| Formula | Space group | System | Method | Remark | Isotropic ¹⁷⁷Hf hyperfine coupling a [MHz] | Axial ¹⁷⁷Hf hyperfine coupling b (A∥ = a + 2b) [MHz] |
|---|---|---|---|---|---|---|
| HfO2 | Pca21 | vacancy of Hf, charge -1, spin 1/2, about C1 symmetry, nucleus: Hf with 7 O at 2.02 to 2.40 Å, 2.4 Å from the atom with the most spin | r2SCAN on HSE06 geometries | the state is in doubt; the electron may be partly the host's own; the isotropic part lacks core polarization | -5.54 | 1.19 |